formula & symmetry & system & theory & remark & result \\
\hline
fluorine-terminated rutile SnO2(110) at 9.3 F nm⁻² & - & top Sn atom (originally bonded to 5 O and 1 F) carrying 4 OiPr (the surface has 4 F fewer), 1.29 nm² slab cell & r²SCAN+rVV10 & a state may be metastable; crowded by its periodic images; sensitive to the slab's thickness & Bader charge on Sn 2.47 e; total ligand charge by Bader partitioning -2.25 e; displacement of the Sn atom away from the surface 2.33 angstrom; minimum Sn-surface bond length 2.05 angstrom; number of remaining Sn–surface bonds 1 \\
ordered In0.5Al0.5P & P-4m2 & tin on the aluminum site (SnAl) & r2SCAN meta-GGA & - & Bader charge of the Sn atom in charge state +1 1.09 e \\
ordered Mg0.5Zn0.5Se & P-4m2 & tin on the zinc site (SnZn), alloy with an ordered atomic arrangement & r²SCAN+rVV10 & - & Bader charge of the Sn atom in charge state +2 1.36 e; Bader charge of the Sn atom in charge state +1 1.08 e; Bader charge of the Sn atom in charge state 0 0.91 e \\